Computed values

Cd2HgZnS4 (space group P3m1), P3m1 order with 10% unlike pairs by GGA-PBEsol -> volume 23.6 Å³ per atom